ωB97M(2)//PBE0-D3(BJ) predicts that the gas-phase reaction ZrFCl3 → ZrFCl2 + Cl (remark: not checked against measurements) has a BDE at 298 K of 477.7 kJ/mol.
ωB97M(2)//PBE0-D3(BJ) gives the gas-phase reaction IrCp(CO)(NMe3) → IrCp(CO) + NMe3 (remark: not checked against measurements; a ground state's spin is unsure) a BDE at 298 K of 188.6 kJ/mol.
ωB97M(2)//PBE0-D3(BJ) gives the gas-phase reaction BF3(C2H4) → BF3 + C2H4 (remark: this method missed its lab check; a ligand is only loosely held) a BDE at 298 K of 9.5 kJ/mol.
PBE0-D3(BJ) predicts that the gas-phase reaction SiMe3(O2CH) → SiMe3 + O2CH (remark: not checked against measurements) has a BDE at 298 K of 488.0 kJ/mol and a reaction entropy ΔSr (298 K, 1 bar) of 175 J/(mol K).
CCSD(T)//PBE0-D3(BJ) predicts that the gas-phase reaction Si(NMe2)3(Me-amd) → Si(NMe2)2(Me-amd) + NMe2 (Me-amd: N,N'-dimethylacetamidinato) (remark: not checked against measurements) has a BDE at 298 K of 364.3 kJ/mol.
CCSD(T)//PBE0-D3(BJ) gives the gas-phase reaction TaCl3(NMe2)2 → TaCl3(NMe2) + NMe2 (remark: not checked against measurements) a BDE at 298 K of 307.9 kJ/mol.
ωB97M-V//PBE0-D3(BJ) predicts that the gas-phase reaction Si(vinyl)4 → Si(vinyl)3 + vinyl (remark: not checked against measurements) has a BDE at 298 K of 406.6 kJ/mol, a reaction Gibbs free energy at 298 K and 1 bar of 353 kJ/mol, a reaction Gibbs free energy at 500 K and 1 bar of 315 kJ/mol and a reaction Gibbs free energy at 700 K and 1 bar of 277 kJ/mol.
ωB97M(2)//PBE0-D3(BJ) predicts that the gas-phase reaction Fe(iPr-fmd)3 → Fe(iPr-fmd)2 + iPr-fmd (iPr-fmd: N,N'-diisopropylformamidinato) (remark: not checked against measurements; a ground state's spin is unsure) has a BDE at 298 K of 187.7 kJ/mol.
CCSD(T)//PBE0-D3(BJ) predicts that the gas-phase reaction Te(NHtBu)2 → Te(NHtBu) + NHtBu (remark: not checked against measurements) has a BDE at 298 K of 211.7 kJ/mol.
ωB97M-V//PBE0-D3(BJ) gives the gas-phase reaction CaEt2 → CaEt + Et (remark: not checked against measurements) a BDE at 298 K of 189.4 kJ/mol, a reaction Gibbs free energy at 298 K and 1 bar of 142 kJ/mol, a reaction Gibbs free energy at 500 K and 1 bar of 107 kJ/mol and a reaction Gibbs free energy at 700 K and 1 bar of 72 kJ/mol.
ωB97M-V//PBE0-D3(BJ) predicts that the gas-phase reaction ZrCl3(OCH2CF3) → ZrCl3 + OCH2CF3 (remark: not checked against measurements) has a BDE at 298 K of 479.1 kJ/mol, a reaction Gibbs free energy at 298 K and 1 bar of 426 kJ/mol, a reaction Gibbs free energy at 500 K and 1 bar of 387 kJ/mol and a reaction Gibbs free energy at 700 K and 1 bar of 349 kJ/mol.
r²SCAN-D4//PBE0-D3(BJ) gives the gas-phase reaction WCl5(OiPr) → WCl4(OiPr) + Cl a BDE at 298 K of 256.3 kJ/mol.